Simulation summary

DFT-PBEsol predicts that a neutral F vacancy defect (site 5 of 6) in a sheet of CaSb2F12 (30-atom supercell) has a net spin moment of the cell of 1 μB and a largest spin moment on one atom of 0.150 μB.
DFT (LDA) gives S substituting for Cl in Na3CrCl6 (P-31c) (1 in 24) (remark: doubtful) a net spin moment of the cell of 11 μB and a largest spin moment on one atom of 3.136 μB.